DFT results

DFT-HSE06 predicts that the Ge–vacancy pair in diamond (C) (remark: shallow levels aren't counted) has a highest stable charge state of 1 e and a lowest stable charge state of -2 e.
DFT-HSE06 predicts that Al replacing Si in sinoite (Si2N2O) (remark: shallow levels aren't counted) has a highest stable charge state of 1 e and a lowest stable charge state of -1 e.
DFT-HSE06 gives Ca on Al's site in wurtzite AlN (space group P63mc) (remark: shallow levels aren't counted) a highest stable charge state of 1 e and a lowest stable charge state of -1 e.
DFT-HSE06 gives Te on Si's site next to a vacancy of Si in diamond cubic Si (space group Fd-3m) (remark: shallow levels aren't counted) a highest stable charge state of 1 e and a lowest stable charge state of -2 e.
DFT-HSE06 gives the complex formed by Al replacing Zr and a missing O atom in m-ZrO2 (remark: shallow levels aren't counted) a highest stable charge state of 2 e and a lowest stable charge state of -1 e.
DFT-HSE06 gives Sc on Hf's site next to Sc on Hf's site in monoclinic HfO2 (space group P21/c) (remark: the host may rearrange around Sc_Hf–Sc_Hf(+2); shallow levels aren't counted) a highest stable charge state of 2 e.
DFT-HSE06 gives the complex formed by Ga replacing Si and Ga replacing Si in alpha-quartz SiO2 (remark: the host may rearrange around Ga_Si–Ga_Si(+1); shallow levels aren't counted) a highest stable charge state of 1 e.
DFT-HSE06 gives the complex formed by P replacing Si and interstitial H in 3C-SiC (remark: shallow levels aren't counted) a highest stable charge state of 2 e and a lowest stable charge state of 0 e.